Computed values

formula	symmetry	system	functional	remark	result
monoclinic ZnMgSi2N4	Pc, monoclinic	-	DFT-HSE06	-	volume 10.4 Å³ per atom
orthorhombic SnB2O4	Pbcn, orthorhombic	-	DFT-r2SCAN	-	bulk modulus 52 GPa
tetragonal Zr31SbO64	I-4m2, tetragonal	-	DFT-r2SCAN	-	volume 11.3 Å³ per atom
orthorhombic Pu2Ba2CsO6F	Cmcm, orthorhombic	-	r2SCAN+rVV10	the magnetic order is undecided	largest atomic moment 3.50 μB; magnetisation 0.42 T; lead of parallel spins over the best other order 0.0 meV per magnetic atom
monoclinic Hf2Sc2Ba4O11	C2, monoclinic	-	DFT-r2SCAN	-	energy of formation -3.53 eV per atom
tetragonal In3Li3SiTe4Se4	P-4, tetragonal	(102) face	r2SCAN+rVV10	may be polar	surface energy 0.52 J/m²
tetragonal NiBi2O4	P4/ncc, tetragonal	-	DFT-r2SCAN	-	density 8.80 g/cm³; energy above competing phases 15 meV/atom; cohesive energy 4.18 eV/atom
Ba8Cu4(NO4)(AsO4)7	Pm	-	r2SCAN+U	-	bulk modulus 60 GPa
trigonal Ra2P2S6	P31m, trigonal	nonmagnetic calculation	r2SCAN+rVV10	-	density 4.60 g/cm³; cohesive energy 4.24 eV/atom
pyrochlore V2Lu2O7	Fd-3m, cubic	-	DFT-r2SCAN	-	density 7.72 g/cm³; energy above competing phases 45 meV/atom; cohesive energy 6.66 eV/atom
cubic CoVPo	F-43m, cubic	-	DFT-r2SCAN	-	largest atomic moment 2.51 μB; magnetisation 0.41 T; size of the spin polarisation at Fermi level 100 %
orthorhombic Sc2TeS2	Immm, orthorhombic	-	DFT-r2SCAN	-	energy of formation -1.93 eV per atom